Computed values

Li3CrS2 in F-43m was studied in r2SCAN meta-GGA, where its largest site-resolved magnetic moment equals 3.73 μB, its saturation magnetization equals 0.00 T and its energy gain of the FM state over the most stable alternative spin configuration equals -190 meV per magnetic atom.
Within an optimally tuned hybrid with spin-orbit coupling, TiHfCd2O6 in R3 is found to have a calculated E_g of 4.41 eV.
Mn3NiLi2O8 in R-3m was studied in r2SCAN+U, where its volume per atom equals 9.8 Å³/atom.
Sn2MgF6 in P21/c was studied in the RPA on the volume (on PBEsol's orbitals), where its RPA atomic volume equals 17.28 Å³/atom.
Within GGA-PBE, MnNi2Pt in P4/mmm is found to have a net magnetic moment μ of 1.23 Bohr magnetons per atom.
Sb6O13 in C2 was studied in r2SCAN meta-GGA, where its net magnetic moment μ equals 0.00 Bohr magnetons per atom.
Al2PtSc in Cmcm was studied in r2SCAN meta-GGA, where its bulk modulus equals 124 GPa.
Within r2SCAN meta-GGA, RuFeO4 in P2/c is found to have a largest site-resolved magnetic moment of 3.65 μB, a saturation magnetization of 0.38 T, an unsigned degree of spin polarisation at E_F of 17 % and an energy gain of the FM state over the most stable alternative spin configuration of 20 meV per magnetic atom.
Within GGA-PBEsol, WAg2O4 in Fd-3m is found to have a ΔE_f of -1.21 eV/atom. In experiments on WAg2O4 (phase not stated), the formation enthalpy is -221.2 kcal/mol (298 K).
RhNiScSi3 in I4/mmm was studied in r2SCAN meta-GGA, where its net magnetic moment μ equals 0.00 Bohr magnetons per atom.
Within r2SCAN meta-GGA, RbMn2P2 in I4/mmm is found to have a crystal density of 3.81 g/cm^3, an energy relative to competing phases of -61 meV/atom, a cohesive energy (E_coh) of 3.47 eV/atom and a Fermi-level density of states of 0.46 per eV per atom.
Within r2SCAN meta-GGA, AlCsO2 in Cmce is found to have a crystal density of 4.29 g/cm^3 and an energy relative to competing phases of 34 meV/atom.